Computed values

monoclinic HfO2, Ag interstitial defect, net spin 0 μB at charge +3 and 1 μB at charge +2
functional: HISS
remark: such values missed their lab check
vertical PL energy, conduction band electron captured by the defect at q = +3: 3.79 eV
E_abs for electron photoemission to the conduction band from q = +2 (vertical): 6.29 eV